Compound  Case  Method  Remark  Result
a Si vacancy near the interface of pseudomorphic Si0.5Ge0.5 on Si(001)  7.5 Å into the Si from interface 1, at a site bonded to 4 Si  TASK  one site in one model; one charge is only metastable; the same calculation in HSE06 missed its lab check  transition level above valence band of Si0.5Ge0.5 (+2/+1) -0.51 eV; transition level above valence band of Si0.5Ge0.5 (+1/0) -0.45 eV
interstitial O near the interface of SiO2 on Si0.5Ge0.5(001) strained to Si  1.7 Å into the Si0.5Ge0.5 from interface 1, bonded to 2 Si at charge 0, bonded to 3 Si at charge -2  TASK  one site in one model; a metastable level in HSE06; its depth differs with its charge; the same calculation in HSE06 missed its lab check  transition level above valence band of Si0.5Ge0.5 (-1/-2) 0.38 eV